Computed values

| Compound | Space group | System | Method | Result |
|---|---|---|---|---|
| SnCd<sub>4</sub>STe<sub>4</sub> | R-3m, no. 166 | constrained to the Pb<sub>4</sub>SnSTe<sub>4</sub> lattice | r²SCAN | electronic density of states near the Fermi level (within about 0.2 eV) 0.163 states/eV per atom |
| PdSe | P6<sub>3</sub>/mmc, no. 194 | - | HSEsol | electronic density of states near the Fermi level (within about 0.2 eV) 0.263 states/eV per atom; mean Fermi velocity ⟨v<sub>F</sub>⟩ 5.994 10⁵ m/s |